HSE06 hybrid DFT predicts that a neutral vacancy on the Se sublattice (VSe) in BeZn3S2Se2 (Cmm2) (32-site supercell) has a theoretical widest band gap in the vicinity of the Fermi level of 3.083 eV and a theoretical energy separation between the highest filled and lowest empty states of 3.083 eV.
r2SCAN meta-GGA predicts that a neutral vacancy on the Cu sublattice (VCu) in Ir4NiCuGa2 (P4/mmm) (32-atom supercell, referenced to the pure elements) (remark: doubtful) has a defect formation enthalpy ΔH_f of 0.93 eV.
GGA-PBEsol gives the (110) surface of FrAt (Pm-3m) (16.5 Å film) a theoretical minimum direct energy gap of 2.391 eV.
DFT-LDA gives Co on the Ru site (CoRu) in RuAl6 (Cmcm) (substitution level 1/4) a density of states within about 0.4 eV of the Fermi energy of 0.319 states/eV per atom.
GGA-PBEsol gives Nb2WSi3Ge3 (C2) a density of states within about 0.4 eV of the Fermi energy of 0.329 states/eV per atom, a G_VRH of 138.2 GPa, a Hill Young's modulus E_H of 331.7 GPa, a highest Gamma-point phonon wavenumber of the calculated cell of 371.7 cm-1, an enthalpy of mixing ΔH_mix from the C222 end members Nb2WSi6 and Nb2WGe6 of 23.94 meV per atom and a Poisson's ratio ν_H in the Hill approximation of 0.201.
WC predicts that Pd7SnP2 (Fmmm) has a density of states within about 0.4 eV of the Fermi energy of 0.437 states/eV per atom.
DFT-LDA predicts that the (110) facet of NpSb2 (Cmce) (t_film = 8.6 Å) has a magnetic moment per atom of 1.34 μ_B/atom.
r2SCAN meta-GGA gives a neutral vacancy on the Al sublattice (VAl) (site 2 of 2) in AlB2P3 (P3m1) (36-atom supercell, referenced to the pure elements) a defect formation enthalpy ΔH_f of 1.71 eV.
Experiment gives C (Fd-3m) a shear modulus of 520 GPa (diamond), a Young's modulus of 1000 GPa (diamond, type IIa), a C11 of 1076 GPa (diamond, 300 K), a C12 of 124 GPa (diamond, single crystal, 298 K), a C44 of 577 GPa (cubic, single crystal) and a Poisson's ratio of 0.07 (diamond, indenter). r2SCAN meta-GGA predicts that cubic diamond (C) has a G_VRH of 547.5 GPa, a Hill Young's modulus E_H of 1169 GPa, a c11 of 1108 GPa, a c12 of 121.6 GPa, a c44 of 586.8 GPa and a Poisson's ratio ν_H in the Hill approximation of 0.068.
DFT-LDA predicts that the (100) surface of CaGa4 (I4/mmm) (13.0 Å film) has a density of states within about 0.2 eV of the Fermi energy of 0.325 states/eV per atom.
DFT-LDA gives the (110) surface of Mn2Ag2AsS6 (C2/m) (15.2 Å film) (remark: not the ground state; doubtful: it includes the strain energy of another functional's geometry) a surface energy of 0.50 J/m².
r2SCAN+rVV10 gives the (10-10) facet of Ni5Si (P-62m) (t_film = 11.0 Å) a density of states within about 0.2 eV of the Fermi energy of 1.569 states/eV per atom.